According to r2SCAN, an O atom (bonded to 4 Ga; to 3 Ga without the defect; 2.34 Å from the defect) at interstitial H (charge -1; as H on metal; nearest metals Ga at 1.7 Å, Ga at 2.0 Å, Ga at 2.2 Å, Ga at 2.7 Å and Ga at 2.9 Å) in a-GaZnO (Ga:Zn = 5:1) (remark: such values missed their lab check; a learned potential made the glass; usually not the lowest form at this charge) has a ¹⁷O quadrupole coupling constant (C_Q) of -2.89 MHz and a quadrupolar asymmetry of 0.85.
According to LAK on r²SCAN geometries, an O atom (bonded to 2 Ga and 1 Zn; 3.59 Å from the defect) at interstitial H (charge -1; as a hydroxyl; nearest metals Zn at 2.5 Å, Ga at 2.5 Å, In at 2.6 Å, Zn at 2.6 Å and Zn at 2.9 Å) in amorphous In-Ga-Zn oxide (In:Ga:Zn = 1:3:6) (remark: such values missed their lab check; a learned potential made the glass; metals trap two of the electrons, and in HSE06 such forms are almost never as stable as charge +1; includes a lasting rearrangement of the glass) has a ¹⁷O quadrupole coupling constant (C_Q) of 4.86 MHz.
According to LAK on r²SCAN geometries, an O atom (bonded to 2 Ga and 1 Zn; 3.58 Å from the defect) at an O vacancy holding two H (charge 0; as two H on metals; the missing O was bonded to 3 In and 1 Zn; nearest metals In at 2.1 Å, In at 2.3 Å, Zn at 2.3 Å, In at 2.4 Å and Zn at 2.9 Å) in non-crystalline InGaZnO₄ (remark: such values missed their lab check; a learned potential made the glass; includes a lasting rearrangement of the glass) has a ¹⁷O quadrupole coupling constant (C_Q) of 3.71 MHz.
According to HSE06 on r²SCAN geometries, an O atom (bonded to 3 In; 3.67 Å from the defect) at interstitial H (charge -1; as a hydroxyl; nearest metals In at 2.5 Å, In at 2.5 Å, In at 2.6 Å, In at 2.8 Å and In at 2.8 Å) in non-crystalline In₂O₃ (remark: such values missed their lab check; a learned potential made the glass; it may ionize in a larger cell; metals trap two of the electrons, and in HSE06 such forms are almost never as stable as charge +1; includes a lasting rearrangement of the glass) has a ¹⁷O quadrupole coupling constant (C_Q) of 5.13 MHz.
At the HSE06 on r²SCAN geometries level, an O atom (bonded to 2 In and 2 Zn; 2.88 Å from the defect) at interstitial H (charge +1; as a hydroxyl; nearest metals Zn at 2.5 Å, Zn at 2.6 Å, In at 2.6 Å, In at 2.6 Å and In at 2.8 Å) in amorphous In-Ga-Zn-O (In:Ga:Zn = 5:1:6) (remark: such values missed their lab check; a learned potential made the glass) shows a ¹⁷O quadrupole coupling constant (C_Q) of 2.18 MHz.
According to LAK on r²SCAN geometries, an O atom (bonded to 2 In and 2 Zn at 1.97 to 2.15 Å) in a-InZnO (In:Zn = 1:1) (defect-free quenched configuration #4) (remark: such values missed their lab check; a learned potential made the glass; the sign means little, as η is near 1) has a ¹⁷O quadrupole coupling constant (C_Q) of 2.93 MHz.
According to LAK on r²SCAN geometries, an O atom (bonded to 5 In at 2.22 to 2.62 Å) in a-InZnO (In:Zn = 2:1) (defect-free quenched configuration #1) (remark: such values missed their lab check; a learned potential made the glass) has a ¹⁷O quadrupole coupling constant (C_Q) of -1.01 MHz.
According to HSE06 on r²SCAN geometries, an O atom (bonded to 2 In and 3 Zn at 2.00 to 2.39 Å) in a-InZnO (In:Zn = 1:3) (defect-free quenched configuration #2) (remark: such values missed their lab check; a learned potential made the glass) has a ¹⁷O quadrupole coupling constant (C_Q) of -2.48 MHz.
At the r2SCAN level, an O atom (bonded to 3 In; to 3 In and 1 Ga without the defect; 2.56 Å from the defect) at an O vacancy holding one H (charge +1; as H on metal; the missing O was bonded to 4 In; nearest metals In at 2.0 Å, In at 2.4 Å, In at 2.5 Å, In at 2.6 Å and In at 3.2 Å) in a-InGaO (In:Ga = 3:1) (remark: such values missed their lab check; a learned potential made the glass) shows a ¹⁷O quadrupole coupling constant (C_Q) of 3.24 MHz and a quadrupolar asymmetry of 0.42.
At the r2SCAN level, an O atom (bonded to 1 In, 1 Ga and 2 Zn; 3.01 Å from the defect) at an O vacancy holding two H (charge 0; as two H on metals; the missing O was bonded to 2 In and 1 Ga; nearest metals Ga at 1.8 Å, In at 2.1 Å, In at 2.4 Å, Ga at 3.4 Å and Zn at 3.5 Å) in amorphous In-Ga-Zn-O (In:Ga:Zn = 3:1:2) (remark: such values missed their lab check; a learned potential made the glass) shows a ¹⁷O quadrupole coupling constant (C_Q) of -2.17 MHz and a quadrupolar asymmetry of 0.80.
According to HSE06 on r²SCAN geometries, an O atom (neighbours In at 2.11 Å (which has 5 O), In at 2.13 Å (6 O), In at 2.30 Å (5 O), In at 2.38 Å (6 O); 1.7 Å from the defect) at an O vacancy (charge +2; the missing O was bonded to 3 In; nearest metals In at 2.0 Å, In at 2.3 Å, In at 2.7 Å, In at 3.2 Å and In at 3.3 Å) in amorphous In-Zn oxide (In:Zn = 5:1) (remark: such values missed their lab check; a learned potential made the glass) has a ¹⁷O quadrupole coupling constant (C_Q) of -2.30 MHz and a quadrupolar asymmetry of 0.36.
At the r2SCAN level, an O atom (bonded to 1 Ga and 2 Zn; 3.09 Å from the defect) at an O vacancy (charge 0; the missing O was bonded to 1 In, 1 Ga and 1 Zn; nearest metals Zn at 1.7 Å, In at 2.0 Å, Ga at 2.6 Å, Zn at 3.2 Å and Ga at 3.6 Å) in amorphous In-Ga-Zn-O (In:Ga:Zn = 1:3:2) (remark: such values missed their lab check; a learned potential made the glass) shows a ¹⁷O quadrupole coupling constant (C_Q) of 5.02 MHz and a quadrupolar asymmetry of 0.81.